Computed values

slab model of the orthorhombic Pca21 HfO₂ (001) surface (free-standing, 3 cation layers), polarized along c, with F⁻ adsorbates on the positive surface and fluorine substituted for oxygen on the negative, each at a coverage of 1 per 26 Å²; HSE06 on r2SCAN+rVV10 geometries (remark: not checked against measurements; the k-mesh can miss a band edge); E_vac − E_CBM(bulk) at the positive polar face 1.46 eV; electron affinity χ of the negatively poled surface, referenced to the bulk conduction band minimum 2.87 eV
m-Hf₀.₅Zr₀.₅O₂ (010) slab in vacuum (P21/c, 6 cation layers), Hf and Zr ordered on alternate planes, bare slab biaxially strained by +1.5%; one-shot HSE06 on r2SCAN+rVV10 orbitals and geometries (remark: not checked against measurements; the k-mesh can miss a band edge); mean electron affinity χ of the two faces, referenced to the bulk conduction band minimum 3.40 eV
a free-standing (010) film of 6 cation layers cut from monoclinic (P21/c) ZrO2, with 1 × (O replaced by 2 F) on each face per 27 Å² cell; HSE06 on r2SCAN+rVV10 geometries (remark: not checked against measurements; the k-mesh can miss a band edge); mean electron affinity χ of the two faces, referenced to the bulk conduction band minimum 3.80 eV